DFT results

Within r2SCAN+U, CuFeSc₂O₆ (space group Amm2) is found to have a ρ_calc of 4.59 g cm⁻³ and an energy relative to competing phases of 86 meV per atom.
Within DFT-r2SCAN, Sc₃N (space group C2/m) is found to have a ρ_calc of 3.38 g cm⁻³, an energy relative to competing phases of 82 meV per atom, a cohesive energy of the solid of 5.24 eV atom⁻¹ and an electronic DOS g(EF) of 0.49 per eV per atom.